Computed values

crystal & symmetry & theory & work function φ [eV] \\
\hline
Ta$_3$W$_2$B(1 0 1) & Cmcm & DFT-r2SCAN & 4.77 \\
V$_3$W(2 1 0) & Pm$\bar{3}$n & DFT-r2SCAN & 4.19 \\
TiTaB$_2$(2 1 0) & P2$_1$/m & DFT-r2SCAN & 4.36 \\
Er$_3$Fe$_2$C$_3$(1 0 0) & Pnma & DFT-r2SCAN & 3.41 \\